optB88-vdW on rev-vdW-DF2 geometries predicts that an ordered monolayer of the carboxylic acid C13H26O2 (R-COOH → RCOO* + ½ H2, R = dodecyl) on pristine ZrN(100) (4.77 molecules per nm², 1 per cell) (remark: this kind of calculation missed its lab check; such changes were mostly too negative; noisy by about 0.05 eV) has a work function shift relative to the uncoated surface of 0.19 eV.

BEEF-vdW on rev-vdW-DF2 geometries predicts that an ordered monolayer of the thiol C18H38S (R-SH → RS* + H*, R = octadecyl, H* on a surface anion) on alpha-phase Al$_{2}$O$_{3}$ with a clean exposed (0001) plane (3.41 molecules per nm², 2 per cell) (remark: this kind of calculation missed its lab check; such changes were mostly too negative) has a work function shift relative to the uncoated surface, from the vacuum potential step in the absence of band bending of 1.07 eV.

optB88-vdW on rev-vdW-DF2 geometries predicts that an ordered monolayer of the phosphonic acid C11H25O4P (R-PO(OH)2 → RPO3H* + H*, R = 11-hydroxyundecyl, H* on a surface anion) on bare SnO$_{2}$(110) in the rutile structure (2.33 molecules per nm², 1 per cell) (remark: this kind of calculation missed its lab check; sensitive to the slab's thickness; such changes were mostly too negative; protons moved, so the layer isn't quite the equation's product) has a work function shift relative to the uncoated surface, from the vacuum potential step in the absence of band bending of -1.24 eV.

optB88-vdW on rev-vdW-DF2 geometries predicts that an ordered monolayer of the sulfonic acid C18H38O3S (R-SO3H → RSO3* + ½ H2, R = octadecyl) on pristine TiN(100) (3.74 molecules per nm², 1 per cell) (remark: this kind of calculation missed its lab check; such changes were mostly too negative; noisy by about 0.05 eV) has a work function shift relative to the uncoated surface of 1.10 eV.

BEEF-vdW on rev-vdW-DF2 geometries predicts that an ordered monolayer of the aminosilane C16H37NSi (O-H* + R-SiMe2(NMe2) → O-SiMe2R* + HNMe2, R = dodecyl) on hydroxylated (001) surface of monoclinic HfO$_{2}$, with 7.6 bridging OH per square nanometre (2.53 molecules per nm², 2 per cell) (remark: this kind of calculation missed its lab check; such changes were mostly too negative) has a work function shift relative to the uncoated surface, from the vacuum potential step in the absence of band bending of -0.30 eV.

optB88-vdW on rev-vdW-DF2 geometries predicts that an ordered monolayer of the carboxylic acid C11H5F17O2 (R-COOH → RCOO* + H*, R = 1H,1H,2H,2H-perfluorodecyl, H* on a surface anion) on bare MgO(100) (3.25 molecules per nm², 2 per cell) (remark: this kind of calculation missed its lab check; such changes were mostly too negative) has a work function shift relative to the uncoated surface, from the vacuum potential step in the absence of band bending of 2.42 eV.

optB88-vdW on rev-vdW-DF2 geometries predicts that an ordered monolayer of the carboxylic acid C9H18O2 (R-COOH → RCOO* + H*, R = octyl, H* on a surface anion) on uncovered β-Ga$_{2}$O$_{3}$ (010) surface (4.37 molecules per nm², 3 per cell) (remark: this kind of calculation missed its lab check; such changes were mostly too negative) has a work function shift relative to the uncoated surface, from the vacuum potential step in the absence of band bending of -1.93 eV.

rev-vdW-DF2 gives an ordered monolayer of the amine C18H39N (R-NH2 → RNH2*, R = octadecyl) on clean Ag(111) single-crystal surface (4.63 molecules per nm², 1 per cell) (remark: this kind of calculation missed its lab check; such changes were mostly too negative) a work function shift relative to the uncoated surface of -2.45 eV.

BEEF-vdW on rev-vdW-DF2 geometries gives an ordered monolayer of the amine C18H39N (R-NH2 → RNH2*, R = octadecyl) on bare Rh(111) (5.36 molecules per nm², 1 per cell) (remark: this kind of calculation missed its lab check; such changes were mostly too negative) a work function shift relative to the uncoated surface of -3.30 eV.

rev-vdW-DF2 predicts that an ordered monolayer of the thiol C7H8S (R-SH → RS* + H*, R = benzyl, H* on a surface anion) on adsorbate-free anatase TiO$_{2}$(101) (5.17 molecules per nm², 2 per cell) (remark: this kind of calculation missed its lab check; such changes were mostly too negative; protons moved, so the layer isn't quite the equation's product) has a work function shift relative to the uncoated surface, from the vacuum potential step in the absence of band bending of -1.22 eV.

optB88-vdW on rev-vdW-DF2 geometries gives an ordered monolayer of the phosphonic acid C6H6F9O3P (R-PO(OH)2 → RPO3H* + ½ H2, R = 1H,1H,2H,2H-perfluorohexyl) on pristine RuAl(110) (2.28 molecules per nm², 2 per cell) (remark: this kind of calculation missed its lab check; r2SCAN+rVV10's magnetism here may be an artefact; such changes were mostly too negative; noisy by about 0.05 eV) a work function shift relative to the uncoated surface of -0.16 eV.

optB88-vdW on rev-vdW-DF2 geometries gives an ordered monolayer of the carboxylic acid C5H10O2 (R-COOH → RCOO* + ½ H2, R = butyl) on clean Pt(111) single-crystal surface (5 molecules per nm², 1 per cell) (remark: this kind of calculation missed its lab check; such changes were mostly too negative; noisy by about 0.05 eV) a work function shift relative to the uncoated surface of -2.16 eV.

r²SCAN+rVV10 on rev-vdW-DF2 geometries predicts that an ordered monolayer of the thiol C10H5F17S (R-SH → RS* + ½ H2, R = 1H,1H,2H,2H-perfluorodecyl) on bare Al(111) (2.42 molecules per nm², 1 per cell) (remark: this kind of calculation missed its lab check; such changes were mostly too negative; a thicker slab binds a little more weakly) has a work function shift relative to the uncoated surface of 0.09 eV.

r²SCAN+rVV10 on rev-vdW-DF2 geometries gives an ordered monolayer of the amine C4H11N (R-NH2 → RNH2*, R = butyl) on bare monoclinic ZrO2(001) (2.48 molecules per nm², 2 per cell) (remark: this kind of calculation missed its lab check; such changes were mostly too negative; the surface may rebuild to a lower form; includes a rearrangement of the surface) a work function shift relative to the uncoated surface, from the vacuum potential step in the absence of band bending of -1.51 eV.

rev-vdW-DF2 predicts that an ordered monolayer of the aminosilane C8H21NSi (O-H* + R-SiMe2(NMe2) → O-SiMe2R* + HNMe2, R = butyl) on 4H-SiC(0001), with one OH on each top Si atom (3.05 molecules per nm², 1 per cell) (remark: this kind of calculation missed its lab check; on the hexagonally stacked one of this polytype's two terraces; such changes were mostly too negative; the uncoated slab has two close forms, which differ in work function; the reference surface relaxed to a lower form) has a work function shift relative to the uncoated surface, from the vacuum potential step in the absence of band bending of -0.26 eV.

optB88-vdW on rev-vdW-DF2 geometries gives an ordered monolayer of the carboxylic acid C11H5F17O2 (R-COOH → RCOO* + ½ H2, R = 1H,1H,2H,2H-perfluorodecyl) on clean Ti(0001) single-crystal surface (2.69 molecules per nm², 1 per cell) (remark: this kind of calculation missed its lab check; r2SCAN+rVV10's magnetism here may be an artefact; such changes were mostly too negative; noisy by about 0.05 eV; a carboxylate has bent over, and binds through its carbon too; without spin, though the layer may be magnetic) a work function shift relative to the uncoated surface of -0.82 eV.

rev-vdW-DF2 predicts that an ordered monolayer of the phosphonic acid C8H19O3P (R-PO(OH)2 → RPO3H* + ½ H2, R = octyl) on clean Ni(111) single-crystal surface (4.81 molecules per nm², 1 per cell) (remark: this kind of calculation missed its lab check; such changes were mostly too negative) has a work function shift relative to the uncoated surface of -1.26 eV.

BEEF-vdW on rev-vdW-DF2 geometries gives an ordered monolayer of the carboxylic acid C12H24O2 (R-COOH → RCOO* + ½ H2, R = undecyl) on clean Au(111) single-crystal surface (4.58 molecules per nm², 1 per cell) (remark: this kind of calculation missed its lab check; such changes were mostly too negative; without the herringbone reconstruction) a work function shift relative to the uncoated surface of -0.54 eV.

optB88-vdW on rev-vdW-DF2 geometries predicts that an ordered monolayer of the alkyne C14H26 (R-C≡CH → RCC* + ½ H2, R = dodecyl) on clean Ta(110) single-crystal surface (5.21 molecules per nm², 2 per cell) (remark: this kind of calculation missed its lab check; such changes were mostly too negative; noisy by about 0.05 eV) has a work function shift relative to the uncoated surface of -0.89 eV.

optB88-vdW on rev-vdW-DF2 geometries gives an ordered monolayer of the phosphonic acid C12H27O3P (R-PO(OH)2 → RPO3H* + ½ H2, R = dodecyl) on clean Cu(110) single-crystal surface (3.72 molecules per nm², 1 per cell) (remark: this kind of calculation missed its lab check; such changes were mostly too negative; noisy by about 0.05 eV; a thicker slab binds a little more weakly) a work function shift relative to the uncoated surface of -0.68 eV.

rev-vdW-DF2 gives an ordered monolayer of the phosphonic acid C18H39O3P (R-PO(OH)2 → RPO3H* + H*, R = octadecyl, H* on a surface anion) on bare tetragonal SrTiO3(001), TiO2-ended (4.95 molecules per nm², 3 per cell) (remark: this kind of calculation missed its lab check; such changes were mostly too negative) a work function shift relative to the uncoated surface, from the vacuum potential step in the absence of band bending of -0.85 eV.

rev-vdW-DF2 gives an ordered monolayer of the phosphonic acid C4H11O3P (R-PO(OH)2 → RPO3H* + H*, R = butyl, H* on a surface anion) on bare AlN(10-10) (2.59 molecules per nm², 2 per cell) (remark: this kind of calculation missed its lab check; such changes were mostly too negative; protons moved, so the layer isn't quite the equation's product) a work function shift relative to the uncoated surface, from the vacuum potential step in the absence of band bending of 0.93 eV.

optB88-vdW on rev-vdW-DF2 geometries predicts that an ordered monolayer of the thiol C6HF5S (R-SH → RS* + ½ H2, R = pentafluorophenyl) on clean Mo(110) single-crystal surface (2.86 molecules per nm², 1 per cell) (remark: this kind of calculation missed its lab check; such changes were mostly too negative; noisy by about 0.05 eV; a packing with broken molecules is lower, so the layer may not last) has a work function shift relative to the uncoated surface of 0.13 eV.

r²SCAN+rVV10 on rev-vdW-DF2 geometries predicts that an ordered monolayer of the carboxylic acid C19H38O2 (R-COOH → RCOO* + ½ H2, R = octadecyl) on clean Pd(111) single-crystal surface (3.81 molecules per nm², 1 per cell) (remark: this kind of calculation missed its lab check; r2SCAN+rVV10's magnetism here may be an artefact; such changes were mostly too negative) has a work function shift relative to the uncoated surface of -1.00 eV.

optB88-vdW on rev-vdW-DF2 geometries predicts that an ordered monolayer of the carboxylic acid C11H5F17O2 (R-COOH → RCOO* + ½ H2, R = 1H,1H,2H,2H-perfluorodecyl) on bare NiAl(110) (2.47 molecules per nm², 2 per cell) (remark: this kind of calculation missed its lab check; such changes were mostly too negative; noisy by about 0.05 eV) has a work function shift relative to the uncoated surface of -0.25 eV.

optB88-vdW on rev-vdW-DF2 geometries predicts that an ordered monolayer of the alcohol C12H26O (R-OH → RO* + H*, R = dodecyl, H* on a surface anion) on bare wurtzite ZnO(10-10) (4.47 molecules per nm², 3 per cell) (remark: this kind of calculation missed its lab check; such changes were mostly too negative; protons moved, so the layer isn't quite the equation's product) has a work function shift relative to the uncoated surface, from the vacuum potential step in the absence of band bending of -0.95 eV.

rev-vdW-DF2 predicts that an ordered monolayer of the amine C12H27N (R-NH2 → RNH2*, R = dodecyl) on bare hexagonal La2O3(0001) (2.99 molecules per nm², 2 per cell) (remark: this kind of calculation missed its lab check; such changes were mostly too negative) has a work function shift relative to the uncoated surface, from the vacuum potential step in the absence of band bending of -1.14 eV.

BEEF-vdW on rev-vdW-DF2 geometries predicts that an ordered monolayer of the carboxylic acid C19H38O2 (R-COOH → RCOO* + H*, R = octadecyl, H* on a surface anion) on pristine RuO$_{2}$(110) (3.4 molecules per nm², 2 per cell) (remark: this kind of calculation missed its lab check; r2SCAN+rVV10's magnetism here may be an artefact; such changes were mostly too negative; without spin, though the layer may be magnetic) has a work function shift relative to the uncoated surface of -0.74 eV.

rev-vdW-DF2 gives an ordered monolayer of the carboxylic acid C11H5F17O2 (R-COOH → RCOO* + ½ H2, R = 1H,1H,2H,2H-perfluorodecyl) on bare CoSi2(111), ending in a Si-Co-Si trilayer (3.28 molecules per nm², 2 per cell) (remark: this kind of calculation missed its lab check; such changes were mostly too negative) a work function shift relative to the uncoated surface of -0.34 eV.

BEEF-vdW on rev-vdW-DF2 geometries predicts that an ordered monolayer of the alkyne C8H6 (R-C≡CH → RCC* + ½ H2, R = phenyl) on clean Ir(111) single-crystal surface (5.24 molecules per nm², 2 per cell) (remark: this kind of calculation missed its lab check; such changes were mostly too negative) has a work function shift relative to the uncoated surface of -2.40 eV.

optB88-vdW on rev-vdW-DF2 geometries gives an ordered monolayer of the thiol C4H10S (R-SH → RS* + ½ H2, R = butyl) on bare tetragonal W$_{2}$N(001), of the β-Mo$_{2}$N type (3.64 molecules per nm², 2 per cell) (remark: this kind of calculation missed its lab check; such changes were mostly too negative; noisy by about 0.05 eV) a work function shift relative to the uncoated surface of -0.85 eV.

r²SCAN+rVV10 on rev-vdW-DF2 geometries gives an ordered monolayer of the phosphonic acid C12H24F3O3P (R-PO(OH)2 → RPO3H* + H*, R = 12,12,12-trifluorododecyl, H* on a surface anion) on pristine GaN(10-10) (4.06 molecules per nm², 2 per cell) (remark: this kind of calculation missed its lab check; such changes were mostly too negative; protons moved, so the layer isn't quite the equation's product) a work function shift relative to the uncoated surface, from the vacuum potential step in the absence of band bending of 2.20 eV.